Computed values

Calculations on a surface O atom (bonded to Si, and to Si of the adsorbate; 0.4 Å below the adsorbate-free surface's top heavy atom) beside the adsorbed product of the step O-Si(nPr)(OMe)2* + H2O → O-Si(nPr)(OH)(OMe)* + MeOH (earlier: Si(nPr)(OMe)3 binds at O-H and loses OMe as MeOH) on α-cristobalite SiO2(101) with 4.9 single silanols per nm² (coverage 0.61 per nm²) with r2SCAN on r2SCAN+rVV10 geometries (remark: the product may have lower forms) yield a Q_Bader of O (ground state) of -1.64 e and a Q_Bader of O (final state, incl. core-hole charge) of -0.92 e.